First-principles data

r2SCAN predicts that Y₂Cr₂Si₃ [C2/m] has a formation energy of -0.2 eV/atom.
PET-OMat-S (machine-learned potential) predicts that AgScS2 [P3m1] has a formation energy of -1.2 eV/atom.
r2SCAN+D3(BJ) gives ZrHfSe4 [P2/m] a formation energy of -1.6 eV/atom.
LDA gives La₂Ni₃MnSn₄ [P4̄m2] (remark: not the ground state; doubtful: it includes the strain energy of another functional's geometry) a formation energy of -0.5 eV/atom.